## monoclinic hafnium dioxide (#14), pair made of Y incorporated on the Hf sublattice and a F interstitial defect (Y_{Hf}–F_{i})
HSE results
remark: Y_Hf–F_i can rearrange into a lower defect; F_i can rearrange into a lower defect
binding energy of the complex for Fermi energy at mid-gap (> 0 is attractive): 0.24 eV
binding energy of the complex for Fermi energy at the conduction band edge (> 0 is attractive): 0.24 eV

## beta-trisilicon tetranitride, pair made of C incorporated on the Si sublattice and a Si monovacancy (C_{Si}–V_{Si})
r²SCAN results
remark: C_Si–v_Si can rearrange into a lower defect; v_Si can rearrange into a lower defect
binding energy of the complex for C_{Si}^× + V_{Si}^× -> (C_{Si}-V_{Si})^× (> 0 is attractive): 2.42 eV

## hexagonal La2O3 (P-3m1), Sr on La's site next to Sr on La's site
HSE results
remark: the host may rearrange around Sr_La–Sr_La(+1); a lower state of Sr_La–Sr_La(+1) may be missing; the host may rearrange around Sr_La(+1)
binding energy of the complex for Fermi level at the host's own trapped hole's level (> 0 is attractive): 1.38 eV

## zinc-blende indium(III) phosphide, pair made of Sn incorporated on the In sublattice and a P monovacancy (Sn_{In}–V_{P})
HSE results
binding energy of the complex for Sn_{In}^• + V_{P}^• -> (Sn_{In}-V_{P})^•• (> 0 is attractive): 0.20 eV
binding energy of the complex for Sn_{In}^• + V_{P}′ -> (Sn_{In}-V_{P})^× (> 0 is attractive): 0.76 eV